{"compound": "tetragonal Ag8 Ni1", "space_group": "I4/mmm", "system": "Au_Ag center (next to 10 Ag and 2 Ni), 1 of 24 replaced", "method": "v2-sregTM", "DOS near EF (about ±0.4 eV) [states/eV per atom]": 0.423}
{"compound": "cubic Mo1 Ta2 W1", "space_group": "F-43m", "system": "Nb_Mo center, 1 of 8 replaced", "method": "HSE06", "DOS near EF (about ±0.4 eV) [states/eV per atom]": 0.652}
{"compound": "monoclinic Ge3 Ni4 Si3 Sn2 Sr4", "space_group": "Cm", "method": "r2SCAN", "DOS near EF (about ±0.4 eV) [states/eV per atom]": 0.428, "formation energy referenced to the Cm phases of Sr2Ni2SnSi3 and Sr2Ni2SnGe3 [meV/atom]": -0.194}
{"compound": "orthorhombic La3 Sn2 Zn2", "space_group": "Immm", "system": "neutral O_i center, 35 atoms/cell", "method": "HSE06", "DOS near EF (about ±0.4 eV) [states/eV per atom]": 0.585}
{"compound": "tetragonal Al1 Nb1 Pd5", "space_group": "P4/mmm", "method": "optB88-vdW", "DOS near EF (about ±0.4 eV) [states/eV per atom]": 0.492}
{"compound": "monoclinic Cu1 Sb5 Ti10", "space_group": "C2", "system": "neutral H_i center, 32 atoms/cell", "method": "PBEsol", "DOS near EF (about ±0.4 eV) [states/eV per atom]": 0.910}
{"compound": "orthorhombic Co2 Te2 Y7", "space_group": "Imm2", "system": "P_Te center (8-fold site), 1 of 6 replaced", "method": "HSE06", "DOS near EF (about ±0.4 eV) [states/eV per atom]": 0.635}
{"compound": "HfSe3", "space_group": "P21/m", "system": "Nb substituting for Se (site 1 of 3), 1 in 24", "method": "rVV10", "DOS near EF (about ±0.4 eV) [states/eV per atom]": 0.226}
{"compound": "tetragonal Al2 La1 Y1", "space_group": "P4/mmm", "system": "Ga_Al center, 1 of 16 replaced", "method": "r2SCAN", "DOS near EF (about ±0.4 eV) [states/eV per atom]": 0.458}
{"compound": "rhombohedral Al3 Pt1 Ta2", "space_group": "R-3m", "method": "HSE06", "DOS near EF (about ±0.4 eV) [states/eV per atom]": 0.362}
{"compound": "BaSrSi4", "space_group": "P2/m", "method": "WC", "DOS near EF (about ±0.4 eV) [states/eV per atom]": 0.270}
{"compound": "rhombohedral Ag6 Al1", "space_group": "R-3", "system": "neutral Ag_Al center, 28 atoms/cell", "method": "MVS", "DOS near EF (about ±0.4 eV) [states/eV per atom]": 0.264}
{"compound": "orthorhombic Ge1 Pt2 Si1", "space_group": "Pmc21", "system": "neutral v_Pt center (site 2 of 4), 32 atoms/cell", "method": "PBEsol", "DOS near EF (about ±0.4 eV) [states/eV per atom]": 0.265}
{"compound": "trigonal Nb1 Se5 Te3 W3", "space_group": "P3m1", "method": "r2SCAN", "DOS near EF (about ±0.4 eV) [states/eV per atom]": 0.252}
{"compound": "orthorhombic Cu1 Ru6 Ta5", "space_group": "Immm", "method": "PBEsol", "DOS near EF (about ±0.4 eV) [states/eV per atom]": 0.749}
{"compound": "monoclinic Pd3 Pt4 Si8 Ti1", "space_group": "Pm", "system": "neutral Si_Pt center (site 4 of 4), 32 atoms/cell", "method": "LDA", "DOS near EF (about ±0.4 eV) [states/eV per atom]": 0.400}